Computed values

Task: estimate the r2SCAN+rVV10 result for Al(OH)2Cl·2H2O (No. 15).
Answer: electric field gradient (EFG) Vzz at aluminum nuclei -1.50 ×10²¹ V/m², quadrupole asymmetry parameter for aluminum 0.46, magnitude of the Al quadrupole coupling constant 5.32 MHz, frequency of the uppermost Al NQR line 1.54 MHz, electric field gradient (EFG) Vzz at chlorine nuclei -1.31 ×10²¹ V/m² and quadrupole asymmetry parameter for chlorine 0.96

Q: What does r2SCAN give for Ti4AlSb (No. 12)?
A: The electric field gradient (EFG) Vzz at aluminum nuclei is 3.01 ×10²¹ V/m², the quadrupole asymmetry parameter for aluminum is 0.02, the magnitude of the Al quadrupole coupling constant is 10.7 MHz, the frequency of the uppermost Al NQR line is 3.20 MHz, the electric field gradient (EFG) Vzz at antimony nuclei is 10.9 ×10²¹ V/m² and the quadrupole asymmetry parameter for antimony is 0.57.